DFT results

formula, symmetry, system, functional, remark, isotropic hyperfine parameter A_iso of ¹⁴N [MHz], axial part b of the ¹⁴N hyperfine interaction (A∥ = a_iso + 2b) [MHz], ¹⁴N nuclear quadrupole coupling constant [MHz], net unpaired spin inside the atomic Voronoi polyhedron [electrons]
wurtzite AlN, P63mc, "Ge on Al's site next to Sc on Al's site, charge 0, spin 1/2, about C1 symmetry, nucleus: N with 3 Al at 1.88 to 1.92 Å and 1 Ge at 1.93 Å, 1.93 Å from the atom with the most spin", PBEsol on HSE06 geometries, this charge is never the stable one, 53.7, 4.29, 1.65, 0.103